DFT results

At the PBEsol level, Nb4Ag3 [P6/mmm] (remark: without LO-TO splitting) shows an ω_max(Γ) of 308 cm⁻¹.
At the r²SCAN level, VRuTaO6 [P42nm] (remark: doubtful) shows a calculated bandgap energy of 0.00 eV.
At the HSE03 level, ordered Ge2.5Si1.5C [R3m] shows an atomic volume of 17.5 Å³/atom.
At the HSE12s level, In2Al3P4As [R3m] shows an atomic volume of 22.9 Å³/atom.
According to r²SCAN, calcite-type strontium carbonate has an E_form of -2.44 eV per atom. Experiment gives SrCO3 (strontianite, Pnma) a formation enthalpy of -2.525 eV/atom (298 K).
At the MVS level, InAl2P2As [P3m1] (on the lattice of GaAl2P2As) shows a calculated minimum direct band gap of 3.110 eV.
According to OFR2, WMo2Al [Ama2] has a calculated bandgap energy of 0.00 eV.
At the r2SCAN-L level, WPd2 [Immm] (+3% biaxial strain in the (001) plane, other dimensions held) shows an average DOS within approximately ±0.2 eV of the Fermi level of 0.625 states/eV per atom, a mean Fermi speed of 4.801 10⁵ m/s, an energy relative to the unstrained structure of 43.09 meV/atom and a mean biaxial stress (tension positive) of 14.44 GPa.
According to r2SCAN+D3(BJ), Lu4S3O4 [Amm2] has an electron effective mass m* of 0.33 mₑ.
At the PBEsol level, Cd3BeS2Se2 [R3m] shows an E_form of -0.62 eV per atom.
According to r2SCAN+SOC, Ta3ZrW2 [P4/mmm] (+2% uniaxial strain along [001]) has an average DOS within approximately ±0.2 eV of the Fermi level of 0.906 states/eV per atom, an energy relative to the unstrained structure of 3.885 meV/atom and a σ_uniaxial (tensile > 0) of 3.521 GPa.
At the PET-OMAD-S+D3(BJ) (machine-learned potential) level, Au2ZnGeSe4 [I-4] shows an E_form of -0.10 eV per atom.
According to rSCAN, AlB2-type titanium diboride has an average DOS within approximately ±0.4 eV of the Fermi level of 0.135 states/eV per atom.
At the optB88-vdW level, Cu2VS4 [P-42m] (+2.4% biaxial strain in the (001) plane, other dimensions held) shows an average DOS within approximately ±0.2 eV of the Fermi level of 0.820 states/eV per atom, an energy relative to the unstrained structure of 7.778 meV/atom and a mean biaxial stress (tension positive) of 2.271 GPa.
At the LDA level, CdSbO2F [P21/m] shows a directionally averaged hole effective mass (harmonic mean) of 0.842 mₑ.
According to PBEsol, ordered KSe0.5S0.5 [P6_3mc] has an electron effective mass m* of 0.51 mₑ.
According to PBEsol, TiWNiAl [F-43m] (remark: doubtful) has a λe-ph of 1.029 and a 300 K electron mean free path of 1.246 nm.
At the PET-OMat-S (machine-learned potential) level, Cd3ZnS3Te [P3m1] (-3% biaxial strain in the (0001) plane) (remark: without LO-TO splitting) shows an ω_max(Γ) of 310 cm⁻¹.
According to r²SCAN, LiAlI4 (lithium tetraiodoaluminate) [I-4] has a static relative permittivity of 4.5.
At the HSE12s level, rutile germanium dioxide [P4_2/mnm] (+3% shear strain between [001] and [110]) shows a calculated minimum direct band gap of 4.652 eV, an energy relative to the unstrained structure of 4.353 meV/atom and a shear component of the stress tensor of 5.120 GPa. In the lab, unstrained GeO2 (rutile, P42/mnm) shows a band gap of 4.6 eV.
According to OFR2, TaAgGa2 [P4/mmm] (remark: doubtful) has a mean Fermi speed of 6.587 10⁵ m/s.
At the PBEsol level, HfNi4Cu [F-43m] (remark: without LO-TO splitting) shows an ω_max(Γ) of 418 cm⁻¹.
According to r2SCAN+rVV10, SrRhSn [P4/nmm] has an E_form of -0.69 eV per atom.
At the r2SCAN+rVV10 level, PbBr3 [C2/m] shows a lowest ω_opt(Γ) (< 0 if imaginary) of 27.56 cm⁻¹.